Simulation summary

1. α-cristobalite SiO2(101) with 4.9 single silanols per nm², band of the antisymmetric Mo-Cl stretch of Cl bonded to Mo (mixed with the skeletal bend at Mo bonded to two Cl, N and two O; one mode per cell) at the reacting site after the step O-MoOCl3* + NH3 → O-MoOCl2(NH2)* + HCl (earlier: MoOCl4 binds at O-H and loses Cl as HCl), 1.6 nm² cell: r2SCAN+rVV10 (remark: the product may have lower forms) mean length of the stretching bonds 2.392 Å, Cartesian force constant between the bond's two atoms (along the bond) 7.0 eV/Å²
2. TaC/Al$_{0.75}$Y$_{0.25}$N/TaC stack in short circuit ((0001)-oriented wurtzite film, Ta-terminated (111) electrodes), monodomain film with 8 cation planes and abrupt contacts, minority cation ordered in zigzag chains, mismatch taken up by straining the rocksalt TaC, contact at the head end of P: r2SCAN+rVV10 (remark: not checked against measurements; the electrode is strained by up to 6.2%) areal density of contacts from the film's N to the electrode's Ta 2.7 per nm², shortest length of contacts from the film's N to the electrode's Ta 2.34 Å, mean length of contacts from the film's N to the electrode's Ta 2.34 Å, areal density of contacts from the film's Al to the electrode's Ta 24.2 per nm², shortest length of contacts from the film's Al to the electrode's Ta 2.92 Å, mean length of contacts from the film's Al to the electrode's Ta 3.02 Å
3. Nb$_{4}$N$_{3}$ (I4/mmm), germanium diffusing by the vacancy mechanism, substitutional on the Nb site, paired with V_Nb: PBEsol on r2SCAN geometries (remark: not checked against measurements; activation energies built on it missed their lab check) migration barrier (within the (001) plane) 3.31 eV, upper bound on the migration barrier (in all three dimensions) 3.83 eV, top of the highest hop in which the guest moves (above the lowest guest-vacancy pair) 2.07 eV
4. AlClF$_{2}$ on aluminum-terminated D0₂₃-structured ZrAl$_{3}$(110): rev-vdW-DF2 (remark: this method missed its lab check) adsorption energy (negative if bound) -2.33 eV, formation energy (against Al(s), HCl(g), HF(g) and H2(g)) -5.81 eV
5. zinc telluride, tin incorporated on the zinc sublattice, net magnetization 0 μB (q = +2), 1 μB (q = +1): r2SCAN (remark: such energies were too low in their lab check) vertical emission energy if radiative (electron capture at charge +2) 1.09 eV, vertical photoionization energy (electron release from charge +1) 1.67 eV, vertical emission energy if radiative (hole capture at charge +1) 0.13 eV, vertical photoionization energy (hole release from charge +2) 0.71 eV
6. antipolar orthorhombic (Pbca) Hf0.5Zr0.5O2 with Ti on 12.5% of the cation sites, clamped to the polar phase's (111) plane at +2% biaxial strain, in its own lowest orientation, one quasi-random Hf14Zr14Ti4O64 cell: r2SCAN+rVV10 volume per cation site 33.44 Å³, mean in-plane stress (positive if tensile) 8.4 GPa
7. 2×1-reconstructed Si(100) slab with both atoms of every dimer singly F-terminated, C atom (bonded to 3 H and Al; C-Al 1.97 Å; one of 2 alike) of intact adsorbed AlMe3, adsorbed at a surface density of 0.85 × 10¹⁴ per cm²: HSE06 ΔSCF on r2SCAN+rVV10 geometries (remark: its lab check passed, but had no case like this; at best metastable, as a reacted form is lower) core-level C 1s binding energy (from the vacuum level of the adsorbate-free surface, calibrated to one measured line) 288.25 eV
8. Al$_{3}$Ir (P6$_{3}$/mmc), freestanding 0.85 nm (11$\bar{2}$0) film, 4 atomic layers thick, [0001] transport direction, T = 300 K: PBEsol + non-self-consistent spin-orbit coupling on rescaled r2SCAN geometries (remark: not checked against measurements) ballistic conductance per width (Fermi level shifted by -0.2 eV) 2.46 G₀/nm, ballistic conductance per width (Fermi level shifted by -0.1 eV) 2.76 G₀/nm, ballistic conductance per width (Fermi level shifted by +0.1 eV) 2.78 G₀/nm, ballistic conductance per width (Fermi level shifted by +0.2 eV) 3.23 G₀/nm
9. tetragonal germanium(IV) oxide, germanium vacancy defect, net magnetization 1 μB (q = -3), 0 μB (q = -4): DD-r2SCAN (remark: such values missed their lab check) relaxation energy (charge -3, from the geometry of charge -4) 1.32 eV, Huang Rhys factor (charge -3, from the geometry of charge -4) 28, effective phonon energy (charge -3, along the -3/-4 configuration coordinate) 42 meV, relaxation energy (charge -4, from the geometry of charge -3) 1.63 eV, Huang Rhys factor (charge -4, from the geometry of charge -3) 32, effective phonon energy (charge -4, along the -3/-4 configuration coordinate) 47 meV
10. NH$_{2}$/NH-terminated β-Si$_{3}$N$_{4}$(0001) (6.0 NH$_{2}$ nm⁻², 6.0 NH nm⁻²), band of the twist of NH2 bonded to Hf and Si (mixed with the wag of NH2 bonded to Hf and Si; 2 modes per cell) at the reacting site before the step N-HfCl3* + N2H4 → N-HfCl2(NHNH2)* + HCl (earlier: HfCl4 binds at N-H and loses Cl as HCl), 1.5 nm² surface cell: PBEsol (remark: not checked against measurements) infrared intensity (per cell, field normal to the surface) 33 km/mol
11. GaSb (F-43m), in compression along [111], other stresses relaxed: r2SCAN true compressive stress (at 0.8% compressive strain) 0.83 GPa, true compressive stress (at 2% compressive strain) 2.09 GPa, true compressive stress (at 4% compressive strain) 4.24 GPa, true compressive stress (at 6% compressive strain) 6.33 GPa, true compressive stress (at 8% compressive strain) 8.27 GPa, true compressive stress (at 10% compressive strain) 10.2 GPa
12. In-Ga-Zn oxide (amorphous, 3:1:2 metal atomic ratio), Ga atom (neighbours O at 1.82, 1.84, 1.85 and 1.88 Å; nearest metal Zn at 2.98 Å; 4.24 Å from the defect) at an O vacancy with one H 2.7 Å away (charge 0; as H on metal; the missing O was bonded to 1 In, 1 Ga and 2 Zn; the metals nearest to the vacant site are Ga at 1.7 Å, In at 2.0 Å, Zn at 2.8 Å, Zn at 3.0 Å and Zn at 3.0 Å): HSE06 on r2SCAN geometries (remark: not checked against measurements; a learned potential made the glass; it may ionize in a larger cell; this method's Ga and In couplings were 30 to 70% too small in two measured radicals; the isotropic part lacks core polarization; this form is never the stable one in HSE06) isotropic ⁶⁹Ga hyperfine coupling 36.4 MHz, principal ⁶⁹Ga hyperfine value (smallest in size) 34.7 MHz, principal ⁶⁹Ga hyperfine value (middle in size) 35.3 MHz, principal ⁶⁹Ga hyperfine value (largest in size) 39.1 MHz
13. GaAl$_{3}$P$_{4}$ (P$\bar{4}$3m), niobium incorporated on the gallium sublattice, ordered alloy, under the most favorable growth conditions for the defect, Δμ_Nb = -1.22 eV and Δμ_Ga = -0.06 eV relative to the elemental phases: r2SCAN with HSE06 band edges (remark: not checked against measurements) formation energy with Fermi level at valence band top (charge +2) 1.43 eV, formation energy with Fermi level at valence band top (charge +1) 1.84 eV, formation energy with Fermi level at valence band top (charge 0) 2.83 eV, formation energy with Fermi level at valence band top (charge -1) 5.25 eV, formation energy with Fermi level at valence band top (charge -2) 8.18 eV, formation energy with Fermi level in mid gap 2.83 eV
14. diffusion of the pair of substitutional B and a vacancy on Si sites along the coincidence interface of Si-terminated NiSi2(111) with O-terminated α-quartz SiO2(0001), 7:4 supercell match, relative rotation 19.1°, with the strain (2.4% and 2.4%) applied to SiO$_{2}$: PBEsol (remark: the same calculation in r2SCAN missed its lab check; an idealized interface; a lower path may exist) migration barrier (along [-101]) 2.48 eV, migration barrier (along [1-21]) 2.48 eV, migration barrier in the easiest direction minus the bulk's 1.06 eV, migration barrier in the easiest direction minus the bulk's, plus the segregation energy 0.30 eV
15. SiF$_{3}$-Si(GeH$_{3}$)$_{3}$ + H$_{2}$O$_{2}$ reaction in water (Si-Si bond oxidation, SiGe cluster model), extra explicit H2O: 3, etchant: 1 mol/L, reaction type: multistep oxidation: PBE0-D3(BJ)/SMD//B3LYP-D4 (remark: this method missed its lab check; the change with temperature is unreliable) log10 of the Eyring rate per bond in s⁻¹ (80 °C, 1 mol/L of etchant) 3.7
16. interstitial Mg in amorphous Zn$_{2}$SiO$_{4}$, lowest-energy site per supercell, averaged over supercells: HSE06 on r2SCAN geometries (remark: not checked against measurements; a learned potential made the glass; charge or spin leaves the guest in some cells; a charge between them is left out, as it didn't stay on the guest) transition level above valence band (+2/0) 3.36 eV
17. a-InGaO (In:Ga = 1:2), O atom (bonded to 3 Ga; 2.76 Å from the defect) at an O vacancy holding one H (charge -1; as H on metal; the missing O was bonded to 2 In and 2 Ga; nearest metals In at 1.8 Å, Ga at 2.0 Å, In at 2.1 Å, Ga at 2.5 Å and Ga at 3.7 Å): r2SCAN (remark: not checked against measurements; a learned potential made the glass; metals trap two of the electrons, and in HSE06 such forms are almost never as stable as charge +1; without the cell's charged background, about 0.2 eV higher per unit of positive charge; with the core hole its sign may differ) initial-state O 1s binding-energy shift (relative to its element's mean in the defect-free film) -0.09 eV, initial-state O 1s binding-energy shift (relative to the same atom without the defect) 0.01 eV
18. rutile TiO$_{2}$, clean (110) surface, ordered monolayer of the alcohol C18H38O (R-OH → RO* + H*, R = octadecyl, H* on a surface anion), areal density 5.23 nm⁻², 2-molecule supercell: rev-vdW-DF2 (remark: this kind of calculation missed its lab check; sensitive to the slab's thickness; such changes were mostly too negative; not every molecule is bonded to the surface; protons moved, so the layer isn't quite the equation's product) change in work function on coating (the step in the vacuum level, with no band bending) -1.64 eV
19. In-Ga-Zn oxide (amorphous, 1:2:1 metal atomic ratio), O atom (bonded to 2 Ga and 2 Zn; 2.77 Å from the defect) at an O vacancy (charge 0; the missing O was bonded to 2 Ga and 1 Zn; nearest metals Ga at 1.6 Å, Ga at 1.9 Å, Zn at 2.6 Å, Ga at 3.0 Å and Ga at 3.1 Å): r2SCAN (remark: such values missed their lab check; a learned potential made the glass) quadrupole coupling C_Q of ¹⁷O 1.78 MHz, field-gradient asymmetry η 0.64
20. vacuum-separated Hf$_{0.5}$Zr$_{0.5}$O$_{2}$ (001) slab containing 6 cation planes and constructed from the non-centrosymmetric orthorhombic structure (space group Pca2_1), polar axis c, Hf and Zr in alternate planes, with 1 × (O replaced by N on the positive face and O replaced by F on the negative face) per 26 Å² cell: LDA on r2SCAN+rVV10 geometries (remark: not checked against measurements; rough, as the bare film leaves this phase) energy change from the bare film (per pair of charges put on the faces, taking up HF and NH3 and giving off H2O, negative if favorable) 2.072 eV
21. cadmium(II) telluride, rhenium incorporated on the cadmium sublattice, net magnetization 1 μB (q = +2), 0 μB (q = +1): HSE06 (remark: such barriers missed their lab check, and real ones can be far lower) classical capture barrier from the configuration-coordinate curves (electron capture at charge +2) 1.13 eV, Marcus capture barrier (electron capture at charge +2) 1.50 eV, classical capture barrier from the configuration-coordinate curves (hole capture at charge +1) 0.02 eV, Marcus capture barrier (hole capture at charge +1) 0.02 eV
22. In-Ga-Zn oxide (amorphous, 1:4:1 metal atomic ratio), Ga atom (bonded to 4 O; 3.88 Å from the defect) at an O vacancy (charge 0; the missing O was bonded to 1 In, 1 Ga and 2 Zn; nearest metals Zn at 1.7 Å, In at 1.7 Å, Zn at 1.8 Å, Ga at 2.4 Å and Ga at 3.6 Å): r2SCAN (remark: not checked against measurements; a learned potential made the glass; with the core hole its sign may differ) initial-state Ga 1s binding-energy shift (relative to its element's mean in the defect-free film) 0.04 eV, initial-state Ga 1s binding-energy shift (relative to the same atom without the defect) -0.04 eV
23. H-saturated Si(001)-(2×1) surface, neutral In atom on Si's site, cell area 2.36 nm²: r2SCAN+rVV10 Hirshfeld charge of the In atom (in the top atomic layer) 0.18 e, Hirshfeld charge of the In atom (in the second atomic layer) 0.12 e, Hirshfeld charge of the In atom (in the third atomic layer (between the dimer rows)) 0.10 e, Hirshfeld charge of the In atom (in the third atomic layer (under a dimer row)) 0.10 e, Hirshfeld charge of the In atom (in the fourth atomic layer (between the dimer rows)) 0.09 e, Hirshfeld charge of the In atom (in the fourth atomic layer (under a dimer row)) 0.09 e
24. regular Si-Si bond with added NH near the interface of SiO2 on Si0.75Ge0.25(001) strained to Si, 1.6 Å from interface 1 on the Si$_{0.75}$Ge$_{0.25}$ side: r2SCAN (remark: one site in one model; a lower structure may be missing; not checked against measurements) binding energy (positive if bound) relative to a free NH radical (charge 0 before and after) 4.80 eV, binding energy (positive if bound) relative to a free NH radical (Fermi level at the VBM of Si0.75Ge0.25) 4.80 eV, binding energy (positive if bound) relative to a free NH radical (Fermi level at mid-gap of Si0.75Ge0.25) 4.80 eV, binding energy (positive if bound) relative to a free NH radical (Fermi level at the CBM of Si0.75Ge0.25) 4.80 eV
25. In-Ga-Zn oxide (amorphous, 2:1:2 metal atomic ratio), H atom (neighbours Zn at 1.63 Å (which has 3 O), In at 1.89 Å (4 O); nearest O at 2.81 and 2.86 Å) at interstitial H (charge -1; as H on metal; nearest metals Zn at 1.6 Å, In at 1.9 Å, Ga at 3.4 Å, Zn at 3.5 Å and Zn at 3.5 Å): r2SCAN (remark: such values missed their lab check, which had only other elements; a learned potential made the glass; usually not the lowest form at this charge) quadrupole coupling C_Q of ²H 0.069 MHz, field-gradient asymmetry η 0.31
26. a-GaZnO (Ga:Zn = 5:1), Ga atom (with a share of the trapped electrons; neighbours O at 1.89, 1.90 and 1.94 Å; nearest metal Ga at 2.49 Å; 1.51 Å from the defect) at an O vacancy (charge 0; the missing O was bonded to 3 Ga; nearest metals Ga at 1.5 Å, Ga at 1.5 Å, Ga at 2.4 Å, Ga at 2.9 Å and Ga at 3.3 Å): r2SCAN ΔSCF (remark: not checked against measurements; a learned potential made the glass) core-level Ga 2p binding-energy shift (relative to its element's mean in the defect-free film) -0.74 eV
27. hydroxylated bixbyite Y2O3(111), with 3.1 bridging OH per nm², reaction O-H* + WF6 → O-WF5* + HF (first ligand exchange), 1.94 nm² cell: RPBE//r2SCAN+rVV10 (remark: not checked against measurements; other bonds change too) reaction energy (from the separated reactants to the separated products) -1.01 eV, reaction energy (from the separated reactants to the adsorbed products, before desorption) -1.49 eV, desorption energy of the gaseous product 0.48 eV
28. bixbyite diindium trioxide (Ia$\bar{3}$), complex of magnesium incorporated on the indium sublattice and magnesium incorporated on the indium sublattice, charge -1, spin 1/2, on the In site with 6 O at a mean 2.18 Å and the In site with 6 O at a mean 2.19 Å, about C1 symmetry, nucleus: In with 5 O at 2.11 to 2.20 Å, 2.56 Å from the atom with the most spin: PBEsol on HSE06 geometries (remark: this charge is never the stable one; the isotropic part lacks core polarization) isotropic ¹¹⁵In hyperfine coupling a -140 MHz, axial ¹¹⁵In hyperfine coupling b (A∥ = a + 2b) 1.65 MHz
29. bare Mo(110), Cl atom (bonded to Ta, and to 2 Mo of the surface; one of 2 alike) of intact adsorbed TaCl5, coverage 0.89 per nm²: r2SCAN ΔSCF on r2SCAN+rVV10 geometries (remark: not checked against measurements; at best metastable, as a reacted form is lower) core-level Cl 2p3/2 binding-energy shift (relative to Cl bonded to Ta in gaseous TaCl5, a mean over 5 such atoms, after adding the adsorbate-free surface's work function) -2.17 eV, initial-state part of the Cl 2p3/2 shift (relative to Cl bonded to Ta in gaseous TaCl5, a mean over 5 such atoms, after adding the adsorbate-free surface's work function) 0.38 eV, final-state (screening) part of the Cl 2p3/2 shift (relative to Cl bonded to Ta in gaseous TaCl5, a mean over 5 such atoms, after adding the adsorbate-free surface's work function) -2.55 eV
30. α-aluminum(III) oxide, carbon incorporated on the aluminum sublattice, N$_{defect}$ = 1e20 cm^-3, charge state -1, free-carrier scattering omitted: PBEsol (partly with r2SCAN force constants) + T-matrix and Boltzmann transport (remark: the same calculation in r2SCAN missed its lab check on dopants that give free carriers; the defect's scattering is probably a little low) mean phonon-defect scattering rate from the force-constant change alone (2 THz) 0.98 ns⁻¹, mean phonon-defect scattering rate from the force-constant change alone (3 THz) 5.9 ns⁻¹, mean phonon-defect scattering rate from the force-constant change alone (4 THz) 30 ns⁻¹, mean phonon-defect scattering rate from the force-constant change alone (6 THz) 210 ns⁻¹, mean phonon-defect scattering rate from the force-constant change alone (8 THz) 160 ns⁻¹, mean phonon-defect scattering rate from the force-constant change alone (12 THz) 190 ns⁻¹
31. (0001)-oriented hexagonal La$_{2}$O$_{3}$ with a hydroxylated surface carrying 10.0 OH sites per nm², surface O atom (bonded to H and 2 La, and to Ta of the adsorbate; donating an H bond to O; 0.1 Å below the adsorbate-free surface's top heavy atom) beside the adsorbed product of the step O-H* + O-Ta(NMe2)4* → (O)2Ta(NMe2)3* + HNMe2 (earlier: Ta(NMe2)5 binds at O-H and loses NMe2 as HNMe2), adsorbed at a surface density of 0.83 × 10¹⁴ per cm²: PBEsol ΔSCF on r2SCAN+rVV10 geometries (remark: its lab check passed, but had no case like this; one of several forms of this termination; the surface is metastable, as it has a lower form; the product may have lower forms; a little less sure, as it converged slowly) core-level O 1s binding energy (from the vacuum level of the adsorbate-free surface, calibrated to one measured line) 534.70 eV
32. ferroelectric orthorhombic hafnium(IV) oxide, complex of magnesium incorporated on the hafnium sublattice and magnesium incorporated on the hafnium sublattice, charge -1, spin 1/2, about C1 symmetry, nucleus: Hf with 7 O at 2.04 to 2.50 Å, 3.25 Å from the atom with the most spin: HSE06 (remark: this charge is never the stable one; the electron may be partly the host's own; the isotropic part lacks core polarization) isotropic ¹⁷⁷Hf hyperfine coupling a 0.41 MHz, axial ¹⁷⁷Hf hyperfine coupling b (A∥ = a + 2b) 2.17 MHz